First-principles data

When the reaction CH3CH2OH* → CH3CHOH* + H* on Rh(111) precovered with 1.9 (MeCp) per nm² (1.57 nm² cell) is calculated with RPBE//rev-vdW-DF2 (remark: any barrier to entering the layer is left out), the TS energy vs. gas-phase reactant is 1.09 eV.
When H2O* → OH* + H* on Mo(110) precovered with 3.6 PF3/nm² (A = 1.12 nm²) is calculated with optB88-vdW//rev-vdW-DF2 (remark: the same calculation in rev-vdW-DF2 missed its lab check on clean surfaces' barriers; any barrier to entering the layer is left out), the TS energy vs. gas-phase reactant is -0.57 eV.
When AlH(CH3)2(ads) → AlH(CH3)(ads) + CH3(ads) on the Al-terminated (110) surface of Al3Ta at a CH3 precoverage of 8.6 nm⁻² (A = 1.4 nm²) is calculated with rev-vdW-DF2 (remark: this method missed its lab check on clean surfaces' barriers; the layer has a lower arrangement that the search missed; the surface itself rearranges; the layer rearranges into a higher form than its reference, and a lower one may exist; any barrier to entering the layer is left out; only an estimate, as no saddle converged; a reactant or product has no intact minimum), the TS energy vs. gas-phase reactant is 0.06 eV.
We ran optB88-vdW//rev-vdW-DF2 on the reaction Ir(CH2CHCH2)(CO)3* → Ir(CH2CHCH2)(CO)2* + CO* on Ir(111) precovered with 3.1 CH2CHCH2 per nm² (1.61 nm² cell) (remark: the same calculation in rev-vdW-DF2 missed its lab check on clean surfaces' barriers) and found that its TS energy vs. gas-phase reactant is -2.68 eV.
We ran optB88-vdW//rev-vdW-DF2 on the reaction Ti(CH3)Cl3* → TiCl3* + CH3* on Si-terminated C54-TiSi2(111) precovered with 3.7 N(CH3)2 per nm² (1.36 nm² cell) (remark: the same calculation in rev-vdW-DF2 missed its lab check on clean surfaces' barriers; the barrier may be far too high, as the path may not begin at the reactant's lowest pose; any barrier to entering the layer is left out) and found that its TS energy vs. gas-phase reactant is 0.01 eV.
When the reaction Al(iPr-amd)Cl2* → AlCl2* + iPr-amd* on Al/Cu-terminated η2-CuAl(001) (axes b < c < a) (iPr-amd: N,N'-diisopropylacetamidinate) is calculated with RPBE//rev-vdW-DF2, the TS energy vs. gas-phase reactant is 0.57 eV.
When the reaction Si3H8* → SiH3SiHSiH3* + H* on Si-terminated Mo3Si(110) precovered with 3.0 CO per nm² (A = 1.35 nm²) is calculated with r2SCAN+rVV10//rev-vdW-DF2 (remark: the same calculation in rev-vdW-DF2 missed its lab check on clean surfaces' barriers), the TS energy vs. gas-phase reactant is -1.83 eV and the ETS(covered) − ETS(clean), both relative to the gas phase is 0.04 eV.
When the reaction Ru(C2H5)Cp(CO)2* → Ru(cyclo[CCHCHCHCH])(C2H5)(CO)2* + H* on Ru(0001) precovered with 7.5 CO per nm² (A = 1.59 nm²) is calculated with RPBE//rev-vdW-DF2, the TS energy vs. gas-phase reactant is 2.27 eV and the ETS(covered) − ETS(clean), both relative to the gas phase is 2.12 eV.
When SiHCl3* → SiCl3* + H* on Si-precovered Co/Si-terminated CoSi(100) (13.7 Si/nm²) (A = 1.17 nm²) is calculated with RPBE//rev-vdW-DF2, the TS energy vs. gas-phase reactant is 1.26 eV.
We ran r2SCAN+rVV10//rev-vdW-DF2 on the reaction AlCl* → Al* + Cl* on Al/Rh-terminated RhAl(110) precovered with 8.9 O per nm² (1.01 nm² cell) (remark: the same calculation in rev-vdW-DF2 missed its lab check on clean surfaces' barriers; the saddle has no imaginary mode on a rigid slab; the surface itself rearranges; the layer rearranges into a higher form than its reference, and a lower one may exist; may include a further rebuilding of the surface; any barrier to entering the layer is left out) and found that its TS energy vs. gas-phase reactant is -3.64 eV.
We ran r2SCAN+rVV10//rev-vdW-DF2 on the reaction WCl5* → WCl4* + Cl* on Si-terminated tetragonal WSi2(112) precovered with 4.8 CH3 per nm² (1.24 nm² cell) (remark: the same calculation in rev-vdW-DF2 missed its lab check on clean surfaces' barriers; the surface itself rearranges; the layer rearranges into a higher form than its reference, and a lower one may exist; getting through the layer probably has a higher barrier) and found that its TS energy vs. gas-phase reactant is 0.26 eV.
We ran RPBE//rev-vdW-DF2 on the reaction MoH2Cp2* → MoHCp2* + H* on Si-terminated tetragonal MoSi2(112) precovered with 3.6 N(CH3)2 per nm² (A = 1.65 nm²) (remark: any barrier to entering the layer is left out) and found that its TS energy vs. gas-phase reactant is 3.25 eV.
When the reaction Si2H6* → 2 SiH3* on Si-terminated PtSi(011) (axes b < a < c) precovered with 15.8 Si per nm² (A = 1.58 nm²) is calculated with RPBE//rev-vdW-DF2 (remark: the search may have missed a lower arrangement of the layer), the TS energy vs. gas-phase reactant is 1.37 eV and the ETS(covered) − ETS(clean), both relative to the gas phase is 0.42 eV.
When the reaction Si3H8* → SiH3SiH2SiH2* + H* on Si-terminated TaSi2(10-12) precovered with 7.9 CH3O per nm² (A = 1.53 nm²) is calculated with r2SCAN+rVV10//rev-vdW-DF2 (remark: the same calculation in rev-vdW-DF2 missed its lab check on clean surfaces' barriers; the layer has a lower arrangement that the search missed; the surface itself rearranges; counts from the reactant's rearranged layer; the top may be too high, as its layer is in a higher form than the reactant's; the search may have missed a lower arrangement of the layer; may include a further rebuilding of the surface; getting through the layer probably has a higher barrier), the TS energy vs. gas-phase reactant is 0.61 eV.
We ran rev-vdW-DF2 on the reaction SiCl3N(C(CH3)(NCH3))(CH3)* → SiCl2N(C(CH3)(NCH3))(CH3)* + Cl* on Ni/Si-terminated NiSi(010) (axes b < a < c) (remark: this method missed its lab check; the saddle is mainly another motion than the bond's breaking) and found that its TS energy vs. gas-phase reactant is -1.08 eV.